Within r2SCAN on HSE06 geometries, Al on Si's site next to C on Si's site in 3C-SiC (F-43m) (3C polytype, charge 0, spin 1/2, about Cs symmetry, nucleus: C with 3 Si at 1.85 to 1.87 Å and 1 Al at 1.95 Å, 3.27 Å from the atom with the most spin, mean of 2 alike) is found to have an atomic spin population (Voronoi partitioning) of 0.053 electrons.
Pd on Zr's site in monoclinic ZrO2 (P21/c) (charge +1, spin 1/2, about C1 symmetry, nucleus: Zr with 7 O at 2.03 to 2.39 Å, 2.39 Å from the atom with the most spin) was studied in DD-PBE0 on HSE06 geometries (remark: a lower, rearranged state exists), where its atomic spin population (Voronoi partitioning) equals -0.009 electrons.
Within r2SCAN on HSE06 geometries, the F_O–F_O pair in HfZrO4 (Pc, monoclinic) (polar orthorhombic phase, Hf and Zr in alternate (001) planes, charge -1, spin 1/2, on the O site with 1 Hf and 2 Zr at a mean 2.11 Å and the O site with 1 Hf and 2 Zr at a mean 2.11 Å, about C1 symmetry, nucleus: F with 1 Hf at 2.11 Å and 2 Zr at 2.14 to 2.32 Å, part of the defect, 2.32 Å from the atom with the most spin) (remark: this charge is never the stable one) is found to have an atomic spin population (Voronoi partitioning) of 0.046 electrons.
Within DFT-HSE06, the Si_La–O_i pair in hexagonal La2O3 (charge +2, spin 1/2, about Cs symmetry, nucleus: La with 7 O at 2.31 to 2.73 Å, 3.3 Å from the atom with the most spin, mean of 2 alike) is found to have an atomic spin population (Voronoi partitioning) of 0.001 electrons, a PAW-sphere p spin population of the atom of 0.001 electrons, a Nd↑ − Nd↓ in the atom's PAW sphere of -0.001 electrons and a f-orbital spin population in the atom's PAW sphere of 0.001 electrons.
Within PBEsol on HSE06 geometries, the In_Si–Cr_i pair in diamond cubic Si (charge 0, spin 5/2, about C3v symmetry, nucleus: Cr with 9 Si at 2.50 to 2.81 Å and 1 In at 2.64 Å, part of the defect and with the most spin) is found to have an atomic spin population (Voronoi partitioning) of 3.290 electrons.
Within DFT-HSE06, the S_O–Zr_Hf pair in baddeleyite-type HfO2 (charge +1, spin 1/2, on the O site with 3 Hf at a mean 2.08 Å, about C1 symmetry, nucleus: Hf with 6 O at 2.05 to 2.25 Å and 1 S at 2.43 Å, 2.43 Å from the atom with the most spin) (remark: this charge is never the stable one) is found to have an atomic spin population (Voronoi partitioning) of 0.012 electrons, a PAW-sphere p spin population of the atom of 0.001 electrons and a Nd↑ − Nd↓ in the atom's PAW sphere of 0.007 electrons.
Within DFT-HSE06, the Sn_Ga–Zn_Ga pair in monoclinic Ga2O3 (charge +1, spin 1/2, on the Ga site with 4 O at a mean 1.84 Å and the Ga site with 6 O at a mean 2.00 Å, about Cs symmetry, nucleus: Sn with 6 O at 2.01 to 2.10 Å, part of the defect, 3.73 Å from the atom with the most spin) is found to have an atomic spin population (Voronoi partitioning) of 0.000 electrons.
Within r2SCAN on HSE06 geometries, the Si_Ga–V_Ga pair in zinc-blende GaP (F-43m, cubic) (charge +1, spin 3/2, about Cs symmetry, nucleus: Ga with 4 P at 2.34 to 2.39 Å, 5.98 Å from the atom with the most spin, mean of 2 alike) (remark: the ground state is unsure) is found to have an atomic spin population (Voronoi partitioning) of 0.008 electrons.